Calculated properties

- Ni6GeSi2 in P-62m, no. 189: PBEsol (remark: without LO-TO splitting) highest zone-center phonon 397 cm-1
- Zn4Si in I-42m, on the lattice of Au4Si: LDA calculated band gap 0.00 eV